Computed values

calciotantite (CaTa4O11) / r²SCAN+U / density: 7.58 g/cm³; vs lab value: density = 7.54 g/cm³ (calciotantite)
Mg4NbRh5 (space group No. 83) / r²SCAN / density: 7.78 g/cm³ / energy above the lowest-energy combination of other phases: 3 meV per atom / cohesive energy per atom: 4.64 eV per atom / D(EF): 0.36 per eV per atom
V12Co2GaSi (space group No. 202) / r²SCAN / density: 6.77 g/cm³ / energy above the lowest-energy combination of other phases: 25 meV per atom / cohesive energy per atom: 4.82 eV per atom / D(EF): 0.99 per eV per atom
ZrNb8 (space group No. 148) / r²SCAN / density: 8.32 g/cm³ / energy above the lowest-energy combination of other phases: 37 meV per atom / cohesive energy per atom: 6.31 eV per atom / D(EF): 1.58 per eV per atom
V2O3F2 (space group No. 12) / r²SCAN+U+rVV10 / density: 3.95 g/cm³ / energy above the lowest-energy combination of other phases: 126 meV per atom
Li2VO2F (space group No. 164) / r²SCAN+U / density: 3.70 g/cm³ / energy above the lowest-energy combination of other phases: 4 meV per atom
KNbSe2 (space group No. 11) / r²SCAN+rVV10 / density: 5.24 g/cm³ / energy above the lowest-energy combination of other phases: 44 meV per atom / cohesive energy per atom: 4.44 eV per atom / D(EF): 0.27 per eV per atom
HfTi2B6 (space group No. 191) / r²SCAN+rVV10 / density: 6.97 g/cm³ / energy above the lowest-energy combination of other phases: 23 meV per atom / cohesive energy per atom: 7.13 eV per atom / D(EF): 0.11 per eV per atom
AlSiAsO5 (space group No. 12) / r²SCAN / density: 3.25 g/cm³ / energy above the lowest-energy combination of other phases: 68 meV per atom / cohesive energy per atom: 5.67 eV per atom
Mg2HgSe3 (space group No. 44) / r²SCAN / density: 4.93 g/cm³ / cohesive energy per atom: 2.97 eV per atom
Ti7TaC8 (space group No. 225) / r²SCAN / density: 6.19 g/cm³ / energy above the lowest-energy combination of other phases: -2 meV per atom / cohesive energy per atom: 7.33 eV per atom / D(EF): 0.17 per eV per atom
Pb3InTe4 (space group Fm-3m) / r²SCAN+rVV10 / density: 7.72 g/cm³ / energy above the lowest-energy combination of other phases: 33 meV per atom / cohesive energy per atom: 3.17 eV per atom